Computed values

With r2SCAN, we obtain for KLiCdS2 (P3m1, trigonal) a direction-averaged hole mass mh (harmonic mean) of 0.761 m_e.
With LDA, we obtain for ScSbO4 (Cmmm) a formation energy per atom of -2.71 eV atom⁻¹.
Calculations on In4P2AsSb (I-42m, tetragonal) with PBEsol yield a formation energy per atom of -0.14 eV atom⁻¹.
With LDA, we obtain for MAX-phase V2CGe a volume of 11.3 Å3/atom.
Calculations on Sc2AgF8 (C2/m, monoclinic) with mBEEF (remark: doubtful: it includes the strain energy of another functional's geometry) yield a formation energy per atom of -3.33 eV atom⁻¹.
Calculations on V2RhC (P63/mmc, hexagonal) with PBEsol (remark: without LO-TO splitting) yield a highest optical phonon frequency at Γ of 730 cm^-1.
Calculations on KAsS2 (P-3m1) with revPBE0 yield an onset of the high-absorption region (α ≥ 10/μm) of 3.123 eV, a reflectance at 589 nm of 27.53 %, a refractive index at 589 nm of 3.208, an imaginary part of the refractive index at 589 nm of 0.000, a refractive index at 193 nm of 1.319 and an imaginary part of the refractive index at 193 nm of 3.006.
Calculations on Pt3Al (P-6m2, hexagonal) (on the lattice of Au3Al) with SCAN yield an electronic DOS in a window of about ±0.2 eV centered on the Fermi energy of 0.696 states/eV per atom.